DFT results

* MoSi2-type AlAu₂ in I4/mmm, no. 139: RPA@r2SCAN (remark: doubtful: it includes the strain energy of another functional's geometry) formation energy from the elements -0.31 eV/atom; vs experiment: AlAu2 (γ): formation enthalpy -104.7 kJ/mol
* Ni4Si in Cmmm: r²SCAN (remark: doubtful: two programs disagree under PBEsol) Im(ñ) at 589 nm 3.395
* LaFI2, sheet, two layers, parallel, I over I: HSE06+D3 calculated energy band gap 3.77 eV
* IrAgCo₆Ta₂Nb₂ in R3m, no. 160, 2 + 2 superlattice: r2SCAN+rVV10 magnetization M 0.90 μ_B/atom